Simulation summary

Crystal, Space group, Case, Method, Remark, Result
monoclinic TiSiO4(001) slab, "P2/c, no. 13", d_slab = 6.7 Å, GGA-PBE, -, CBM depth below vacuum 4.3 eV
trigonal CuI, "P3m1, no. 156", "point defect Te_I (site 3 of 6), 5.56% Te doping", PBE+D3(BJ), "doubtful: the moment doesn't fit the electron count, so bands are partly filled on this k-mesh", cell spin magnetic moment 0.555 μ_B; maximum local spin moment 0.065 μ_B